DFT results

With optB88-vdW//r²SCAN+rVV10, we obtain for the reaction N-H* + MoO2Cl2 → N-MoO2Cl* + HCl at a full inhibitor layer of phenol (bound by phenol → C6H5O* + H*; 1.7 per nm²) on a-Si3N4 with an areal density of 4.3 per nm² for NH2 and 4.3 per nm² for NH (1.16 nm² supercell) (remark: not checked against measurements; its edge-sharing tetrahedra may be unusually reactive; one patch of a glass that a learned potential made; the slab has a lower form) a transition-state energy relative to the separated reactants of -0.15 eV, an energy barrier with respect to the adsorbed state of 1.24 eV, a reaction energy from the separated reactants to the adsorbed products of -0.50 eV and a net reaction energy with reactants and products at infinite separation of 0.00 eV. With HSE06 (partly with r²SCAN force constants) + T-matrix and Boltzmann transport, we obtain for interstitial Mo in 4H-SiC (P63mc) (4H polytype, neutral, 1e20 defects/cm³, averaged over directions) (remark: the same calculation in r2SCAN missed its lab check; from a small supercell, whose images affect the defect strongly) a lattice thermal conductivity κL at 300 K for a boundary mean free path of 20 nm of 21.0 W m-1 K-1, a lattice thermal conductivity κL at 300 K for a boundary mean free path of 100 nm of 39.3 W m-1 K-1 and a lattice thermal conductivity κL at 300 K for a boundary mean free path of 1000 nm of 67.4 W m-1 K-1. Calculations on an In atom (bonded to 5 O at 2.08 to 2.28 Å) in amorphous In-Ga-Zn oxide (In:Ga:Zn = 4:1:1) (defect-free, quenched sample 1) with LAK on r²SCAN geometries (remark: such values missed their lab check, which had only other elements; a learned potential made the glass) yield a quadrupole coupling constant C_Q of ¹¹⁵In of -152 MHz. With ωB97M-V//PBE0-D3(BJ), we obtain for the gas-phase reaction [Ag(NMe2)]2 → 2 Ag(NMe2) (remark: not checked against measurements) a dissociation enthalpy at 298 K of 203.1 kJ mol⁻¹, a ΔG (298 K, 1 bar) of 147 kJ mol⁻¹, a ΔG (500 K, 1 bar) of 107 kJ mol⁻¹ and a ΔG (700 K, 1 bar) of 68 kJ mol⁻¹. Calculations on the dissociation of adsorbed Hacac into adsorbed acac and H on Ru(0001) (Hacac: acetylacetone (enol), acac: acetylacetonate) with rev-vdW-DF2 yield an O–H distance in the transition state, breaking bond of 1.34 Å, an imaginary frequency of the transition state (magnitude, rigid slab) of 1246 cm^-1, a net Bader charge of the adsorbate at the transition state of -0.85 e and a ZPE difference between transition state and initial state of -0.18 eV. Calculations on rutile-phase TiO2 containing 2 Al in place of Ti and 1 vacant O site per 16 formula units (lowest arrangement found, (001) film at -1% biaxial strain, space group Fmm2, the ideal rutile cell's axes a ≤ b) with LDA (remark: not checked against measurements; the rutile cell can't hold a distortion that may lower it; functionals disagree on whether it's polar; undoped rutile TiO2 comes out much too soft; includes local shifts around the defects) yield an average a-axis polar displacement of titanium atoms of 0.033 Å, a b component of the average Ti polar displacement of 0.033 Å and a mean polar displacement Δ_Ti along c of 0.000 Å. With detailed balance with unit sticking on rev-vdW-DF2, we obtain for the CH2CH2CH2CH2CHCH ring adsorbed on Mo(321) (remark: this method missed its lab check on binding energies) a log10 of the desorption rate constant in s⁻¹ at 200 °C of -3.1, a log10 of the desorption rate constant in s⁻¹ at 300 °C of 0.5 and a log10 of the desorption rate constant in s⁻¹ at 400 °C of 3.0. Calculations on the reaction HfCl4 → HfCl3* + Cl* at a full inhibitor layer of trimethoxy(propyl)silane (bound by Si(nPr)(OMe)3 → SiC5H13O2* + CH3O*; 1.7 per nm²) on bare TiN(100) (1.78 nm² cell, gas at 10 Pa) with transition-state theory on optB88-vdW//r²SCAN+rVV10 (remark: not checked against measurements; from a constrained structure, not a true saddle; its electronic state is in doubt; with estimated vibrations) yield a lg(r_net / s⁻¹) per site, competing pathways excluded, T = 150 °C of 4.2, a lg(r_net / s⁻¹) per site, competing pathways excluded, T = 250 °C of 4.1 and a lg(r_net / s⁻¹) per site, competing pathways excluded, T = 350 °C of 4.0. Calculations on the gas-phase dissociation MnH(CO)5⁺ → Mn(CO)5⁺ + H with ωB97M-V//ωB97X-D3(BJ) (remark: not checked against measurements; far from the other functionals; the double hybrid and the other functionals disagree) yield an E_diss at 0 K of 1.81 eV. Calculations on free-electron capture by gas-phase S2Cl2 with loss of neutral SCl to form SCl⁻ (parent molecule: disulfur dichloride) with PBE0-D3(BJ)//ωB97X-D3(BJ) (remark: not checked against measurements) yield a 0 K thermochemical threshold energy of 0.32 eV. Calculations on gaseous RhFCl⁻ (triplet, anion of: chlorofluororhodium) with ωB97X-D3(BJ) yield a ZPE of 0.061 eV. Calculations on the third transition state in the aqueous cleavage of the Ge-O bond of GeCl(OH)2-OGeH3 (a cluster model of GeO2) by OH⁻ (3 further explicit waters, etchant at 1 mol/L, associative path; at this point: Ge-O breaks) with ωB97M-V/SMD//B3LYP-D4 yield a Wiberg bond index (WBI) for the Ge-O bond to the departing group of 0.20, an intrinsic atomic orbital partial charge on the central germanium atom of 1.55 e and an IAO charge on the leaving O of -0.82 e. With HSE06, we obtain for an Al atom occupying a Ti lattice site in anatase (titanium(IV) oxide) (charge 0, spin 1/2, about Cs symmetry, nucleus: Ti with 6 O at 1.88 to 2.28 Å, 2.28 Å from the atom with the most spin) (remark: a lower, rearranged state exists) a ⁴⁷Ti principal hyperfine coupling constant (smallest in magnitude) of 1.71 MHz, a ⁴⁷Ti principal hyperfine coupling constant (intermediate in magnitude) of 1.77 MHz, a largest-magnitude principal value of the ⁴⁷Ti hyperfine tensor of 1.86 MHz and a core-polarization contribution to the ⁴⁷Ti isotropic hyperfine coupling of -0.47 MHz. With LAK on r²SCAN geometries, we obtain for the F-43m GaAs host with silicon incorporated at 1.56% of the gallium lattice positions (3.4×10²⁰ cm⁻³) (neutral dopants in a periodic supercell, undoped r2SCAN lattice parameters, without SOC) (remark: not checked against measurements) a valence-band shift ΔEv relative to the undoped crystal, aligned at the host cores of -0.027 eV, an unfolded spectral weight of the valence band maximum of 99 %, a Si character at the top of the valence band of 0.1 %, a ΔEC on doping (host-core aligned) of -0.082 eV, an unfolded spectral weight of the conduction band minimum of 86 % and a Si-projected weight of the conduction-band edge of 3.5 %. Calculations on As in an interstitial position in α-aluminum(III) oxide with r²SCAN yield a Bader charge of the As atom in charge state +3 of 1.76 e, a Bader charge of the As atom in charge state +1 of 0.43 e and a Bader charge of the As atom in charge state -1 of -1.02 e. With r²SCAN+rVV10, we obtain for AsH3 adsorbed on bare NiAl(110) (coverage 1.08 per nm², intact) (remark: at best metastable, as a reacted form is lower in r2SCAN+rVV10) a shortest bond from adsorbate As to surface Ni of 2.30 Å and a largest-magnitude change in As-H bond length on adsorption (signed) of -0.004 Å.